At the rigid-ion Morse (force field) level, SnTiSr₂O₆ (I4/m) (-2.4% equibiaxial strain in (001)) (remark: doubtful) shows a total energy per atom referenced to zero strain of 12.31 meV atom⁻¹ and an average in-plane stress (tensile positive) of -6.541 GPa.
According to MEAM (force field), NiCo₈Fe₂Mn (Cmm2) (-3.6% equibiaxial strain in (001), other strain components zero) has a total energy per atom referenced to zero strain of 40.66 meV atom⁻¹ and an average in-plane stress (tensile positive) of -17.61 GPa.
According to revPBE+D3, tetragonal GeO₂ (-2% equibiaxial strain in (001)) has a total energy per atom referenced to zero strain of 8.156 meV atom⁻¹ and an average in-plane stress (tensile positive) of -6.762 GPa.
At the DFT (PBEsol) level, B2 RbCl (-0.5% equibiaxial strain in (110)) shows a total energy per atom referenced to zero strain of 0.248 meV atom⁻¹ and an average in-plane stress (tensile positive) of -0.200 GPa.
According to GFN1-xTB (tight binding), AlGa₂As₃ (Imm2) (-1% equibiaxial strain in (001)) has a total energy per atom referenced to zero strain of 1.236 meV atom⁻¹ and an average in-plane stress (tensile positive) of -0.871 GPa.
According to PET-OMat-S (machine-learned potential), ordered NiGe₀.₂₅Si₀.₇₅ (R3) (-3% equibiaxial strain in (101̄0)) has a total energy per atom referenced to zero strain of 11.58 meV atom⁻¹ and an average in-plane stress (tensile positive) of -5.096 GPa.
According to DFT (PBEsol), zinc blende AlSb (+1.6% equibiaxial strain in (001)) has a total energy per atom referenced to zero strain of 3.635 meV atom⁻¹ and an average in-plane stress (tensile positive) of 1.226 GPa.
According to MACE-MPA-0 (machine-learned potential), HfTa2WC4 (R3m) (-2% biaxial strain in the (0001) plane) has a total energy per atom referenced to zero strain of 17.79 meV atom⁻¹ and an average in-plane stress (tensile positive) of -12.98 GPa.
According to PET-MAD-S 1.6+D3(BJ) (machine-learned potential), SnO (Pmn2₁) (under +1.8% shear between [001] and [100]) has a total energy per atom referenced to zero strain of 0.464 meV atom⁻¹ and a shear stress of 0.457 GPa.
At the SevenNet-l3i5 (machine-learned potential) level, TlCsCl₃ (Fm3̄m) (-2% equibiaxial strain in (001)) shows a total energy per atom referenced to zero strain of 3.838 meV atom⁻¹ and an average in-plane stress (tensile positive) of -0.889 GPa.
At the EAM (force field) level, ReW₃ (P2/m) (+2% equibiaxial strain in (001), other strain components zero) shows a total energy per atom referenced to zero strain of 28.89 meV atom⁻¹ and an average in-plane stress (tensile positive) of 14.29 GPa.
According to DFT-LDA, GeSc₂Se₂Te₂ (I4̄m2) (+1.6% equibiaxial strain in (001), other strain components zero) has a total energy per atom referenced to zero strain of 6.739 meV atom⁻¹ and an average in-plane stress (tensile positive) of 2.584 GPa.
At the PET-MAD-S 1.6 (machine-learned potential) level, Mo₂Hf₂C₃ (R3m) (+2% equibiaxial strain in (112̄0)) shows a total energy per atom referenced to zero strain of 13.04 meV atom⁻¹ and an average in-plane stress (tensile positive) of 8.229 GPa.
At the WC level, ScInN2 (P4/mmm) (+3.38% shear strain between [100] and [001]) shows a total energy per atom referenced to zero strain of 5.512 meV atom⁻¹ and a shear stress of 4.362 GPa.
At the PW91 level, wurtzite InN (P63mc) (+3% biaxial strain in the (0001) plane) shows a total energy per atom referenced to zero strain of 20.15 meV atom⁻¹ and an average in-plane stress (tensile positive) of 6.552 GPa.
According to EAM (force field), Cu₃Ni₂ (C2/m) (+1.5% equibiaxial strain in (100)) has a total energy per atom referenced to zero strain of 3.972 meV atom⁻¹ and an average in-plane stress (tensile positive) of 3.589 GPa.
According to RPBE, WS₂ (P6₃/mmc) (under uniaxial strain of +3% in the [112̄0] direction) (remark: doubtful: it includes the strain energy of another functional's geometry) has a total energy per atom referenced to zero strain of -2.923 meV atom⁻¹.
According to DFT-LDA, hexagonal NiFeGe (+0.8% equibiaxial strain in (112̄0)) (remark: doubtful) has a total energy per atom referenced to zero strain of 1.255 meV atom⁻¹ and an average in-plane stress (tensile positive) of 2.118 GPa.
According to PBE+D3(BJ), PtSn₂S₅Se (P3m1) (+1% strain along the [0001] axis, no transverse cell relaxation) has a total energy per atom referenced to zero strain of 0.061 meV atom⁻¹ and an axial stress under uniaxial loading (tensile positive) of 0.300 GPa.
According to rigid-ion Morse (force field), ordered Sn₀.₅Ge₀.₅O₂ (Cmmm) (under +2.25% shear between [010] and [001]) has a total energy per atom referenced to zero strain of 1.499 meV atom⁻¹ and a shear stress of 2.011 GPa.
At the PET-OMAD-S (machine-learned potential) level, In₆Se₇ (P2₁/m) (+2% strain along the [100] axis, no transverse cell relaxation) shows a total energy per atom referenced to zero strain of 1.960 meV atom⁻¹ and an axial stress under uniaxial loading (tensile positive) of 1.201 GPa.
At the MACE-MPA-0 (machine-learned potential) level, GeSiCSn (P3m1) (-2% biaxial strain in the (0001) plane) shows a total energy per atom referenced to zero strain of 8.921 meV atom⁻¹ and an average in-plane stress (tensile positive) of -3.852 GPa.
At the DFT (PBEsol) level, a two-dimensional (2D) nanosheet of InS (biaxially strained in plane by -0.75%) shows a total energy per atom referenced to zero strain of 1.000 meV atom⁻¹ and an avg. in-plane σ2D (tension > 0) of -0.629 N/m.
According to PET-OMAD-S (machine-learned potential), ordered Ge₀.₂₅Si₀.₇₅O₂ (P3) (-1% equibiaxial strain in (0001)) has a total energy per atom referenced to zero strain of 0.620 meV atom⁻¹ and an average in-plane stress (tensile positive) of -0.624 GPa.
According to DFT (PBE), alpha-GeTe (+1.6% equibiaxial strain in (0001), other strain components zero) has a total energy per atom referenced to zero strain of 4.118 meV atom⁻¹ and an average in-plane stress (tensile positive) of 1.604 GPa.
According to PET-OMat-S (machine-learned potential), AlLiS₂ (P3m1) (-3% equibiaxial strain in (0001)) has a total energy per atom referenced to zero strain of 13.74 meV atom⁻¹ and an average in-plane stress (tensile positive) of -3.728 GPa.
According to DFT (PBEsol), Ti₂LaKO₆ (Amm2) (+1% equibiaxial strain in (001), other strain components zero) has a total energy per atom referenced to zero strain of 3.062 meV atom⁻¹ and an average in-plane stress (tensile positive) of 4.052 GPa.
According to CHGNet 0.3.0+D3(BJ) (machine-learned potential), Hg₂GeSe₄ (I4̄) (+1.5% equibiaxial strain in (100)) has a total energy per atom referenced to zero strain of 0.815 meV atom⁻¹ and an average in-plane stress (tensile positive) of 0.289 GPa.
According to DFT (PBEsol), ordered In₀.₅Ga₀.₅P₀.₇₅Sb₀.₂₅ (Amm2) (under +3% shear between [001] and [010]) has a total energy per atom referenced to zero strain of 2.944 meV atom⁻¹ and a shear stress of 1.270 GPa.
According to GFN1-xTB (tight binding), Si₂GeN₄ (P1) (under uniaxial strain of -0.5% in the [010] direction) has a total energy per atom referenced to zero strain of 0.186 meV atom⁻¹ and an axial stress under uniaxial loading (tensile positive) of -1.002 GPa.
At the rigid-ion Morse (force field) level, ordered Mg₀.₅Zn₀.₅Al₂O₄ (Cm) (+1.5% equibiaxial strain in (001), other strain components zero) shows a total energy per atom referenced to zero strain of 5.877 meV atom⁻¹ and an average in-plane stress (tensile positive) of 6.306 GPa.
According to PET-MAD-S 1.6 (machine-learned potential), ordered GaP₀.₅As₀.₂₅Sb₀.₂₅ (Cm) (under +2.25% shear between [100] and [010]) has a total energy per atom referenced to zero strain of 1.243 meV atom⁻¹ and a shear stress of 0.755 GPa.